{"compound": "Cd3PI3", "space_group": "Pm", "method": "at 0 K, r²SCAN", "maximum rij^S [pm/V]": 8.30, "max. n³r^S/ε (ε parallel to the field) [pm/V]": 10.81, "maximum clamped electro-optic figure of merit n³r [pm/V]": 90.3}
{"compound": "Mg(IO3)2·H2O", "space_group": "P21/c, no. 14", "method": "r²SCAN0", "volume [Å3/atom]": 14}
{"compound": "GaCdAgTe3", "space_group": "C2221, no. 20", "method": "r²SCAN+rVV10", "magnetic moment per atom [μB/atom]": 0.0}
{"compound": "ZrSc4Y", "space_group": "Amm2, no. 38", "method": "DFT-PBEsol", "bulk modulus K [GPa]": 59}
{"compound": "CaSnCl4", "space_group": "C2/m", "system": "(100) surface", "method": "DFT-r2SCAN", "surface energy per unit area [J/m^2]": 0.0}
{"compound": "Au2NbTa2", "space_group": "I4/mmm, no. 139", "method": "r²SCAN, from the optical spectrum", "intraband plasma energy ħω_p [eV]": 4.10}
{"compound": "BaPt4As6", "space_group": "C2/c", "method": "DFT-r2SCAN", "magnetic moment per atom [μB/atom]": 0.0}
{"compound": "BaSc2Te4O12", "space_group": "P-1, no. 2", "method": "r²SCANh, of the electrons alone, at long wavelengths", "birefringence Δn": 0.146, "refractive index (RI)": 1.875}